Computed values

At the AM05 level, the point defect Fe_Ni in cubic rubidium nickel fluoride (1/6 substitution) (remark: doubtful: the moment doesn't fit the electron count, so bands are partly filled on this k-mesh) shows a total magnetic moment per cell of 2.377 Bohr magnetons and a largest single-site spin moment (m_max) of 3.630 Bohr magnetons. According to revTPSS, the neutral point defect Va_As (site 1 of 3) in Al6PAs5 (P-4m2) (supercell size: 48 atoms) (remark: doubtful) has a total magnetic moment per cell of 1 Bohr magnetons. According to r2SCAN meta-GGA, the neutral point defect Va_Se (site 3 of 5) in a sheet of ordered Hf0.6Zr0.4Se2 (supercell size: 30 atoms) (remark: doubtful: the moment doesn't fit the electron count, so bands are partly filled on this k-mesh) has a total magnetic moment per cell of 0.667 Bohr magnetons and a largest single-site spin moment (m_max) of 0.069 Bohr magnetons. According to DFT (PBEsol), the point defect Ag_Zn in Mg4Zn3O7 (magnesium zinc oxide) (R3) (1/6 substitution) has a total magnetic moment per cell of 0.999 Bohr magnetons and a largest single-site spin moment (m_max) of 0.382 Bohr magnetons.